Task: estimate the GGA-PBE result for a neutral Ge vacancy defect (Vac_Ge) (site 1 of 3) in SiGe in P3m1, no. 156 (+1.5% biaxial strain in the (0001) plane (cubic {111}), 24-atom supercell).
Answer: net magnetic moment of the simulation cell (spin only) 0.001 Bohr magnetons and largest local magnetic moment (spin contribution) 0.000 Bohr magnetons

Q: What does GGA-PBEsol give for a Pd atom occupying a Ni lattice site (Pd_Ni) (6-fold site) in AuBe5-type ZrNi5 in F-43m, no. 216 (20% Pd substitution)?
A: The net magnetic moment of the simulation cell (spin only) is 0.463 Bohr magnetons and the largest local magnetic moment (spin contribution) is 0.276 Bohr magnetons.

Task: estimate the GGA-PBEsol result for a P atom occupying a Se lattice site (P_Se) (site 2 of 3) in ZnCr2O2Se2 in Cm, no. 8 (1 out of 8).
Answer: net magnetic moment of the simulation cell (spin only) 23 Bohr magnetons and largest local magnetic moment (spin contribution) 2.449 Bohr magnetons

Q: What does r²SCAN+D3(BJ) give for a Ge atom occupying an Al lattice site (Ge_Al) in In2AlGaTe4 in P3m1, no. 156 (1 out of 4) (remark: doubtful: the moment doesn't fit the electron count, so bands are partly filled on this k-mesh)?
A: The net magnetic moment of the simulation cell (spin only) is 0.557 Bohr magnetons and the largest local magnetic moment (spin contribution) is 0.100 Bohr magnetons.

Q: What does GGA-PBE give for a P atom occupying a C lattice site (P_C) (next to 1 Si and 3 Ti) in TiSiC2 in R3m, no. 160 (1 out of 14) (remark: doubtful)?
A: The net magnetic moment of the simulation cell (spin only) is 0.286 Bohr magnetons and the largest local magnetic moment (spin contribution) is 0.027 Bohr magnetons.

Task: estimate the GGA-PBE result for a neutral In vacancy defect (Vac_In) (site 3 of 4) in In4Ga3As7 in Cm, no. 8 (42-atom host supercell) (remark: doubtful).
Answer: net magnetic moment of the simulation cell (spin only) 0.001 Bohr magnetons and largest local magnetic moment (spin contribution) 0.000 Bohr magnetons

Q: What does MS2 give for a F atom occupying an O lattice site (F_O) (4-fold site) in Sc3PO7 in R3m, no. 160 (14.3% F substitution)?
A: The net magnetic moment of the simulation cell (spin only) is 1 Bohr magnetons and the largest local magnetic moment (spin contribution) is 0.241 Bohr magnetons.

Task: estimate the GGA-PBEsol result for a neutral Sb vacancy defect (Vac_Sb) in Na2Mn2AsSb in P4mm, no. 99 (24-atom host supercell) (remark: doubtful).
Answer: net magnetic moment of the simulation cell (spin only) 0.427 Bohr magnetons and largest local magnetic moment (spin contribution) 3.587 Bohr magnetons

Q: What does PBE+D3 give for a Pb atom occupying an In lattice site (Pb_In) (site 1 of 2) in In2Al3Sb5 in Cm, no. 8 (1 out of 6) (remark: doubtful)?
A: The net magnetic moment of the simulation cell (spin only) is 0.000 Bohr magnetons and the largest local magnetic moment (spin contribution) is 0.000 Bohr magnetons.

Task: estimate the GGA-PBEsol result for a F atom occupying an O lattice site (F_O) in SnSiO4 in I-4, no. 82 (5% F substitution).
Answer: net magnetic moment of the simulation cell (spin only) 1 Bohr magnetons

Task: estimate the GGA-PBE result for a Zn atom occupying a Ni lattice site (Zn_Ni) in L12 Ni3Fe in Pm-3m, no. 221 (1 out of 24) (remark: doubtful).
Answer: net magnetic moment of the simulation cell (spin only) 37.09 Bohr magnetons

Task: estimate the mBJ result for a Bi atom occupying a Ti lattice site (Bi_Ti) in cubic SrTiO3 in Pm-3m, no. 221 (1 out of 8) (remark: doubtful).
Answer: net magnetic moment of the simulation cell (spin only) 0.407 Bohr magnetons and largest local magnetic moment (spin contribution) 0.096 Bohr magnetons

Task: estimate the PBE+D3(BJ) result for a Bi atom occupying a Si lattice site (Bi_Si) in 3C-SiC in F-43m, no. 216 (1 out of 16) (remark: doubtful).
Answer: net magnetic moment of the simulation cell (spin only) 0.396 Bohr magnetons and largest local magnetic moment (spin contribution) 0.026 Bohr magnetons

Q: What does PBE0 give for a Pb atom occupying an In lattice site (Pb_In) in InTe in P63/mmc, no. 194 ((0001)-oriented, in-plane biaxial strain of -1.2%, 1 of 16 sites doped) (remark: doubtful)?
A: The net magnetic moment of the simulation cell (spin only) is 0.495 Bohr magnetons and the largest local magnetic moment (spin contribution) is 0.083 Bohr magnetons.

Task: estimate the PBE0 result for a Bi atom occupying a Si lattice site (Bi_Si) in Ge3Si3N8 in R3, no. 146 (1 out of 6) (remark: doubtful).
Answer: net magnetic moment of the simulation cell (spin only) 0.500 Bohr magnetons and largest local magnetic moment (spin contribution) 0.115 Bohr magnetons

Task: estimate the GGA-PBE result for a neutral Ti vacancy defect (Vac_Ti) (5-fold site) in BaCaTi2O6 in P4mm, no. 99 (30-atom host supercell) (remark: doubtful: the moment doesn't fit the electron count, so bands are partly filled on this k-mesh).
Answer: net magnetic moment of the simulation cell (spin only) 3.84 Bohr magnetons and largest local magnetic moment (spin contribution) 0.907 Bohr magnetons

Task: estimate the optB88-vdW result for a neutral Te vacancy (site 4 of 4) in SnGe4SeTe4 in Cm (30-atom cell).
Answer: net magnetic moment of the simulation cell (spin only) 0.001 Bohr magnetons and largest local magnetic moment (spin contribution) 0.001 Bohr magnetons

Task: estimate the DFT-LDA result for N substituting for O (site 1 of 4) in ScTaO4 in Pc (12.5% N).
Answer: net magnetic moment of the simulation cell (spin only) 0.924 Bohr magnetons and largest local magnetic moment (spin contribution) 0.553 Bohr magnetons

Q: What does GGA-PBEsol give for neutral Cu on the In site (Cu_In) in α-CuInSe2 (32-atom host supercell) (remark: doubtful)?
A: The net magnetic moment of the simulation cell (spin only) is 0.284 Bohr magnetons and the largest local magnetic moment (spin contribution) is 0.027 Bohr magnetons.

Q: What does r²SCAN give for a neutral As vacancy (site 1 of 2) in Al4PSbAs2 in I-4 (32-atom cell) (remark: doubtful)?
A: The net magnetic moment of the simulation cell (spin only) is 0.329 Bohr magnetons and the largest local magnetic moment (spin contribution) is 0.033 Bohr magnetons.

Q: What does HSE06+D3(BJ) give for a Hg atom occupying an In lattice site (Hg_In) (next to 1 In and 3 Se) in In2SeS in P-6m2, no. 187 (6.25% Hg substitution) (remark: doubtful)?
A: The net magnetic moment of the simulation cell (spin only) is 0.500 Bohr magnetons and the largest local magnetic moment (spin contribution) is 0.046 Bohr magnetons.

Task: estimate the HSE03 result for a neutral N vacancy (site 8 of 8) in SnGe2Si3N8 in Pm (28-atom cell) (remark: doubtful).
Answer: net magnetic moment of the simulation cell (spin only) 0.002 Bohr magnetons and largest local magnetic moment (spin contribution) 0.001 Bohr magnetons

Task: estimate the GGA-PBEsol result for a Nb atom occupying a W lattice site (Nb_W) in a sheet of WMoO6 (1 out of 4) (remark: doubtful).
Answer: net magnetic moment of the simulation cell (spin only) 0.334 Bohr magnetons and largest local magnetic moment (spin contribution) 0.023 Bohr magnetons

Q: What does GGA-PBEsol give for a neutral N vacancy defect (Vac_N) (next to 3 Sc and 3 Y) in Y2Sc3N5 in C2/m, no. 12 (30-atom host supercell) (remark: doubtful)?
A: The net magnetic moment of the simulation cell (spin only) is 0.312 Bohr magnetons and the largest local magnetic moment (spin contribution) is 0.009 Bohr magnetons.

Q: What does PBE+D3 give for Br substituting for S in wurtzite CdS in P63mc (25% Br) (remark: doubtful)?
A: The net magnetic moment of the simulation cell (spin only) is 0.203 Bohr magnetons and the largest local magnetic moment (spin contribution) is 0.126 Bohr magnetons.

Q: What does r²SCAN give for a neutral Se vacancy defect (Vac_Se) (site 3 of 3) in Zr4S2Se3Te3 in P3m1, no. 156 (48-atom host supercell) (remark: doubtful)?
A: The net magnetic moment of the simulation cell (spin only) is 0.185 Bohr magnetons and the largest local magnetic moment (spin contribution) is 0.010 Bohr magnetons.

Q: What does PBE+D3 give for a neutral In vacancy defect (Vac_In) (3-fold site) in In2CTe in R3m, no. 160 (28-atom supercell, -1% in-plane biaxial strain, (0001)-oriented in the ordered crystal's frame)?
A: The net magnetic moment of the simulation cell (spin only) is 2.938 Bohr magnetons and the largest local magnetic moment (spin contribution) is 0.830 Bohr magnetons.

Task: estimate the DFT-LDA result for a neutral Al vacancy defect (Vac_Al) (site 3 of 6) in InAl6P7 in Cm, no. 8 (42-atom host supercell) (remark: doubtful).
Answer: net magnetic moment of the simulation cell (spin only) 0.153 Bohr magnetons and largest local magnetic moment (spin contribution) 0.014 Bohr magnetons

Q: What does PBE+D3(BJ) give for an I atom occupying a Te lattice site (I_Te) (next to 3 Mo) in WMoSe3Te in P3m1, no. 156 (1 out of 6) (remark: doubtful)?
A: The net magnetic moment of the simulation cell (spin only) is 0.250 Bohr magnetons and the largest local magnetic moment (spin contribution) is 0.058 Bohr magnetons.

Task: estimate the GGA-PBEsol result for a N atom occupying an O lattice site (N_O) (site 1 of 2) in Mg2SiO4 in P-3m1, no. 164 (1 out of 24).
Answer: net magnetic moment of the simulation cell (spin only) 1 Bohr magnetons and largest local magnetic moment (spin contribution) 0.435 Bohr magnetons

Task: estimate the PBE+D3(BJ) result for Ge substituting for Ga (site 3 of 4) in Ga4SeS3 in P3m1 (1 in 16) (remark: doubtful: the moment doesn't fit the electron count, so bands are partly filled on this k-mesh).
Answer: net magnetic moment of the simulation cell (spin only) 0.556 Bohr magnetons and largest local magnetic moment (spin contribution) 0.074 Bohr magnetons

Task: estimate the GGA-PBEsol result for an As atom occupying a Se lattice site (As_Se) (site 2 of 2) in Cd3S2Se in P3m1, no. 156 (1 out of 6) (remark: doubtful: the moment doesn't fit the electron count, so bands are partly filled on this k-mesh).
Answer: net magnetic moment of the simulation cell (spin only) 0.556 Bohr magnetons and largest local magnetic moment (spin contribution) 0.132 Bohr magnetons